First-principles data

Rb2SrZn2Se3S in Cm by LDA (remark: doubtful: it includes the strain energy of another functional's geometry) => ΔH_mix relative to Rb2SrZn2S4 (C2/m) and Rb2SrZn2Se4 (C2/m) 8.521 meV/atom
Rb2SrZn2SeS3 in Cm by WC (remark: doubtful: it includes the strain energy of another functional's geometry) => ΔH_mix relative to Rb2SrZn2S4 (C2/m) and Rb2SrZn2Se4 (C2/m) -2.585 meV/atom